Computed values

## tetragonal Mn2IrCo2PdGa2 (space group P4mm)
BEEF-vdW results
electronic DOS in a window of about ±0.4 eV centered on the Fermi energy: 0.459 states/eV per atom
degree of spin polarisation around EF: 27.15 %
largest local spin magnetic moment μ_spin: 3.493 μ_B

## cubic intermetallic IrCo7 (space group Fm-3m)
SevenNet-0 (machine-learned potential) results
longitudinal wave speed cL in a polycrystal: 4.517 km s⁻¹
polycrystalline transverse sound velocity: 2.067 km s⁻¹
θD^el: 310.5 K